{"formula": "In2Au4BiSb", "sg": "Amm2", "case": "2 + 2 superlattice", "xc": "r2SCAN", "mean interatomic distance between bismuth and its 5 nearest neighbouring atoms [angstrom]": 2.967}